First-principles data

Within MVS, Bi2Te2O7 in C2/m, monoclinic is found to have a directionally averaged hole effective mass (harmonic mean) of 1.347 m_e.
Al3BNP3 in Cm, monoclinic was studied in r2SCAN meta-GGA, where its directionally averaged hole effective mass (harmonic mean) equals 0.363 m_e.
Li2SiF6 in P321 was studied in HSE06 hybrid DFT (remark: doubtful), where its directionally averaged hole effective mass (harmonic mean) equals 4.612 m_e.
Pb4SnS4Se in Imm2, orthorhombic was studied in HISS+SOC (remark: doubtful: the gap is so narrow that the bands may be inverted), where its directionally averaged hole effective mass (harmonic mean) equals 0.071 m_e.
Within rVV10, an atomically thin sheet of Sn4PtS3Se7 in Cm, monoclinic (2L) is found to have a directionally averaged hole effective mass (harmonic mean) of 0.541 m_e.
Within DFT (PBEsol), CsTlO2 in R-3m, rhombohedral (remark: doubtful) is found to have a directionally averaged hole effective mass (harmonic mean) of 1.371 m_e.
Within rVV10, MgSnGe2O6 in R3 is found to have a directionally averaged hole effective mass (harmonic mean) of 0.637 m_e, a Voigt–Reuss–Hill shear modulus of 41.84 GPa, a modulus of elasticity (Hill average) of 103.1 GPa, a C11 of 233.7 GPa, a C12 of 77.62 GPa and a C13 of 14.96 GPa.
Within EV93, CuAsSe2 in Pna21, orthorhombic (remark: doubtful: the gap is so narrow that the bands may be inverted) is found to have a directionally averaged hole effective mass (harmonic mean) of 0.781 m_e.
Within optPBE-vdW, Ca2LuSbO6 in R-3, rhombohedral is found to have a directionally averaged hole effective mass (harmonic mean) of 1.637 m_e.
Cs2SbOF5 in I4mm, tetragonal was studied in DFT (PBEsol) (remark: doubtful), where its directionally averaged hole effective mass (harmonic mean) equals 3.221 m_e.
Within r2SCAN meta-GGA, WO3 in R-3c, rhombohedral (remark: doubtful) is found to have a directionally averaged hole effective mass (harmonic mean) of 3.719 m_e.
A sheet of CuSO4 in P21/m (3 layers) was studied in rVV10 (remark: not the ground state; doubtful), where its directionally averaged hole effective mass (harmonic mean) equals 2.138 m_e.